Simulation summary

r2SCAN+rVV10 predicts that substitutional Al on the Cd site in As1 Cd2 P3 Sn2 (C2, No. 5) (1 in 8) (remark: doubtful: it includes the strain energy of another functional's geometry) has a ΔE_sub of -0.07 eV.